Formula	Space group	Functional	Formation energy [eV per atom]
Ga4SrYb	P6/mmm	r2SCAN	-0.61
B2CLi8N6	C2/m	r2SCAN+rVV10	-0.89
FeMnO6Y2	P21/c	r2SCAN	-2.92
Mg4Rh5Sm	P4/mmm	r2SCAN	-0.51